Computed values

HSE06 on r2SCAN geometries predicts that an O atom (bonded to 3 In and 1 Ga; 3.00 Å from the defect) at interstitial H (charge -1; as a hydroxyl; nearest metals In at 2.6 Å, In at 2.6 Å, In at 2.7 Å, In at 2.7 Å and In at 3.1 Å) in amorphous oxide of In and Ga in the atomic ratio 3:1 (remark: such values missed their lab check; a learned potential made the glass; metals trap two of the electrons, and in HSE06 such forms are almost never as stable as charge +1; includes a lasting rearrangement of the glass) has an oxygen-17 quadrupolar coupling C_Q of -2.76 MHz.